DFT results

Compound & Symmetry & Theory & Result \\
\hline
CaAu2ZnGa2 & P-3m1 & DFT-r2SCAN & electrons per atom (filled shells, Au 5d) 9.6; band centre from the Fermi level (filled shells, Au 5d) -5.38 eV; electrons per atom (filled shells, Zn 3d) 10; band centre from the Fermi level (filled shells, Zn 3d) -7.85 eV; electrons per atom (filled shells, Ga 4s) 1.5; band centre from the Fermi level (filled shells, Ga 4s) -6.59 eV \\
La(CN$_{2}$)Br & P2$_{1}$/m, #11 & DFT-r2SCAN & electrons per atom (filled shells, N 2p) 3.8; band centre from the valence band top (filled shells, N 2p) -2.81 eV; electrons per atom (filled shells, Br 4p) 5.3; band centre from the valence band top (filled shells, Br 4p) -1.80 eV \\
YAlGeO$_{5}$ & C2/c, #15 & DFT-r2SCAN & electrons per atom (filled shells, Ge 4p) 1.0; band centre from the valence band top (filled shells, Ge 4p) -4.79 eV; electrons per atom (filled shells, O 2p) 5.0; band centre from the valence band top (filled shells, O 2p) -2.88 eV \\
BaPd$_{2}$Ge$_{2}$ & P4/nmm, #129 & DFT-r2SCAN & electrons per atom (filled shells, Ge 4p) 3.0; band centre from the Fermi level (filled shells, Ge 4p) -2.77 eV \\
CrPd$_{6}$Au$_{5}$ & Immm, #71 & DFT-r2SCAN & electrons per atom (filled shells, Cr 3d) 4.8; band centre from the Fermi level (filled shells, Cr 3d) -1.60 eV; electrons per atom (filled shells, Pd 4d) 9.4; band centre from the Fermi level (filled shells, Pd 4d) -2.22 eV; electrons per atom (filled shells, Au 5d) 9.7; band centre from the Fermi level (filled shells, Au 5d) -4.11 eV \\
SmPdAs & P6$_{3}$mc, #186 & DFT-r2SCAN & electrons per atom (filled shells, As 4p) 3.9; band centre from the Fermi level (filled shells, As 4p) -3.78 eV \\
CaSeO$_{3}$ & P2$_{1}$/c, #14 & r²SCAN+rVV10 & electrons per atom (filled shells, Se 4p) 2.1; band centre from the valence band top (filled shells, Se 4p) -4.74 eV; electrons per atom (filled shells, O 2p) 5.0; band centre from the valence band top (filled shells, O 2p) -2.50 eV \\
SrAl$_{2}$Te$_{2}$Se$_{2}$ & Cccm, #66 & r²SCAN+rVV10 & electrons per atom (filled shells, Al 3p) 1.7; electrons per atom (filled shells, Te 5s) 1.7; band centre from the valence band top (filled shells, Te 5s) -10.41 eV; electrons per atom (filled shells, Te 5p) 4.7; band centre from the valence band top (filled shells, Te 5p) -1.79 eV; electrons per atom (filled shells, Se 4p) 4.8 \\
Ti$_{4}$Mo$_{3}$Ga & Pmmm, #47 & DFT-r2SCAN & electrons per atom (filled shells, Ti 3d) 2.8; band centre from the Fermi level (filled shells, Ti 3d) -1.52 eV; electrons per atom (filled shells, Mo 4d) 5.5; band centre from the Fermi level (filled shells, Mo 4d) -1.70 eV; electrons per atom (filled shells, Ga 4s) 1.2; band centre from the Fermi level (filled shells, Ga 4s) -6.80 eV \\
Na$_{6}$Po$_{2}$O & P$\bar{3}$m1, #164 & DFT-r2SCAN & electrons per atom (filled shells, Po 6p) 5.2; band centre from the valence band top (filled shells, Po 6p) -1.13 eV; electrons per atom (filled shells, O 2p) 5.4; band centre from the valence band top (filled shells, O 2p) -1.01 eV \\
BaZn(CN$_{2}$)$_{2}$ & Pbca, #61 & DFT-r2SCAN & electrons per atom (filled shells, Ba 5p) 6.0; band centre from the valence band top (filled shells, Ba 5p) -11.42 eV; electrons per atom (filled shells, Zn 3d) 9.9; band centre from the valence band top (filled shells, Zn 3d) -5.22 eV; electrons per atom (filled shells, C 2p) 1.9; band centre from the valence band top (filled shells, C 2p) -4.64 eV \\
La$_{2}$Ir$_{2}$Te & P6$_{3}$/mmc, #194 & r²SCAN+rVV10 & electrons per atom (filled shells, La 5d) 2.0; band centre from the Fermi level (filled shells, La 5d) -2.90 eV; electrons per atom (filled shells, La 4f) 0.2; band centre from the Fermi level (filled shells, La 4f) -1.98 eV; electrons per atom (filled shells, Ir 5d) 8.0; band centre from the Fermi level (filled shells, Ir 5d) -2.78 eV \\